DFT results

Al2O3 on (0001)-oriented GaN, O atom (bonded to 1 H at 0.98 Å and 2 Al at 1.85 to 1.89 Å; bonded to the added H; 5.1 Å into the amorphous Al2O3 from the interface at the N face (000-1) of GaN) at interstitial H (charge +1; 5.3 Å into the amorphous Al2O3 from the interface at the N face (000-1) of GaN) in a stack by r2SCAN ΔSCF on HSE06 geometries (remark: atoms' shifts narrowly missed their lab check; one small model of the interface; the glass has partly ordered; includes a wider rearrangement of the stack) → O 1s core-level shift relative to the same atom in the defect-free structure 2.40 eV
amorphous In-Ga-Zn oxide (In:Ga:Zn = 2:3:1), O atom (of a hydroxyl; neighbours Ga at 1.88 Å (which has 4 O), In at 2.17 Å (5 O); H at 0.983 Å; 0.98 Å from the defect) at an O vacancy holding two H (charge +2; as one H on metal and a hydroxyl; the missing O was bonded to 1 In and 2 Ga; nearest metals Ga at 1.9 Å, In at 1.9 Å, Ga at 3.1 Å, Ga at 3.2 Å and Ga at 3.6 Å) by r2SCAN ΔSCF (remark: a learned potential made the glass; includes a lasting rearrangement of the glass; without the cell's charged background, about 0.2 eV higher per unit of positive charge) → O 1s chemical shift in binding energy, referenced to the average of all O sites in the defect-free film 1.48 eV